GGA-PBEsol gives YRu3AlP [P-6m2] a density of 7.853 g/cm³, a mean distance to the nearest neighbour of 2.525 Å, a lattice constant a of 5.498 Å, a lattice constant c of 3.635 Å and a mean distance from the P site to its 6 nearest neighbours of 2.383 Å.
PBEsol+D3 predicts that C2H9N4Te4P [Cc] has a mean electron effective mass of 0.91 electron masses.
r2SCAN+rVV10 gives MnN2Se2 [P-3m1] (biaxial ε∥ = -1.5%, (0001) plane) a volume of 20.9 Å³ per atom.
In experiments on Fe0.5Ni0.5 (alloy, Fm-3m), the ordered moment is 2.54 μB (single crystal, for Fe, 300 K, disordered, neutron scattering). DFT-LDA gives FeNi [R-3m] a density of states within about 0.2 eV of the Fermi level of 0.942 states/eV per atom, a mean Fermi velocity of 3.453 10⁵ m/s, a spin polarisation near the Fermi level of -40.34 % and a largest spin moment on one atom of 2.369 μB.